RPBE//rev-vdW-DF2 run on the reaction CH3OH* + O* → CH3O* + OH* on Ru(10-15) (remark: the barrier may be too low, as DFT didn't follow the whole path) finished: ΔE‡ from the separately adsorbed reactants = 0.65 eV